Calculated properties

Within r2SCAN+rVV10, La2Rh3Si5 [Ibam] is found to have a cell volume per atom of 17.4 Å³ per atom.
Within r2SCANh, cobalt blue (CoAl2O4) is found to have a cell volume per atom of 9.4 Å³ per atom.
CsZr2Cl9 [P2/c] was studied in r2SCAN+rVV10, where its cell volume per atom equals 28.6 Å³ per atom.
Within HSEsol, Cu16Zn7CrSn8S32 [C2] is found to have a cell volume per atom of 19.6 Å³ per atom.
Within r²SCAN, Cu19Ge [P4/mmm] is found to have a cell volume per atom of 11.6 Å³ per atom.
Within r²SCAN, La2NiAl6Si4 [R-3m] is found to have a cell volume per atom of 20.1 Å³ per atom.
CeAuGa3 [I4mm] was studied in r2SCAN+rVV10, where its cell volume per atom equals 19.9 Å³ per atom.
Within r²SCAN, Co5Al4Si [P4/mmm] is found to have a cell volume per atom of 11.1 Å³ per atom.
HfTi2N4 [Cmcm] was studied in r²SCAN, where its cell volume per atom equals 10.3 Å³ per atom.
Within HSE06, La7Y24SnO48 [R-3] is found to have a cell volume per atom of 15.5 Å³ per atom.
Within r²SCAN, Ag3TiTe4 [P-43m] is found to have a cell volume per atom of 33.7 Å³ per atom.
BaCu6P2 [P4/mmm] was studied in r²SCAN, where its cell volume per atom equals 16.0 Å³ per atom.